SiO2 on the polar faces of GaN, Si atom (bonded to 3 O at 1.56 Å; 2.1 Å from the defect's centre; 3.9 Å into the amorphous SiO2 from the interface at the Ga face (0001) of GaN) at an O vacancy (charge +2; 2.5 Å into the amorphous SiO2 from the interface at the Ga face (0001) of GaN) in a stack
functional: HSE06 ΔSCF
remark: atoms' shifts narrowly missed their lab check; one small model of the interface; a bond of the stack has broken; this charge may be bound only by the small cell; the frozen core made Si's shifts 12% too large in test molecules
Si 2p chemical shift relative to the same atom in the absence of the defect: 2.74 eV

4H-CSi (P6$_{3}$mc, no. 186), B incorporated on the C sublattice next to a Si-on-C antisite, 4H polytype, charge -1, on the C site with 4 Si at 1.89 Å, atom: Si with 4 Si at 2.14 to 2.15 Å, part of the defect
functional: PBEsol ΔSCF on r²SCAN geometries
remark: such values missed their lab check; the frozen core may make Si's shifts 10 to 20% too large
ΔE$_{B}$(Si 2p) relative to the perfect-crystal Si site average: -3.28 eV

SiO2 on 4H-SiC(11-20), Si atom (bonded to 2 O at 1.62 to 1.68 Å, 1 C at 1.94 Å and 1 Si at 2.43 Å; 1.3 Å from the defect's centre; 0.6 Å into the amorphous SiO2 from the interface) at an O vacancy (charge 0; 0.6 Å into the amorphous SiO2 from the interface) in a stack
functional: r²SCAN ΔSCF on HSE06 geometries
remark: atoms' shifts narrowly missed their lab check; one small model of the interface; the frozen core made Si's shifts 12% too large in test molecules; includes this model's interface dipole
Si 2p XPS peak shift toward higher binding energy relative to the mean line inside defect-free 4H-SiC: 0.86 eV

amorphous HfO$_{2}$/amorphous SiO$_{2}$ heterostructure, Si atom (bonded to 4 O at 1.59 to 1.70 Å; 2.7 Å from the defect's centre; 1.6 Å into the amorphous SiO2 from the interface) at an O vacancy with added 2 H (charge +4; 0.3 Å into the amorphous HfO2 from the interface) in a stack
functional: r²SCAN ΔSCF on HSE06 geometries
remark: atoms' shifts narrowly missed their lab check; one small model of the interface; includes a wider rearrangement of the stack; an unsure alignment; the passivant doesn't stay bonded at the defect; the frozen core made Si's shifts 12% too large in test molecules
ΔBE(Si 2p) vs. the interior mean of defect-free amorphous SiO$_{2}$: 1.94 eV